Calculated properties

1. monoclinic Ti3TaAl4 (space group C2/m), neutral Ti antisite on the Al site (site 2 of 2), 32-atom cell: optB88-vdW density of states within about 0.4 eV of the Fermi energy 0.800 states/eV per atom
2. tetragonal BaNi2Sn2O7 (space group I4/mmm), neutral O vacancy (6-fold site), 24-atom cell: HSE06 hybrid DFT (remark: not the ground state) density of states within about 0.4 eV of the Fermi energy 0.001 states/eV per atom, total magnetization of the cell 8 μB, maximum local spin moment 1.754 μB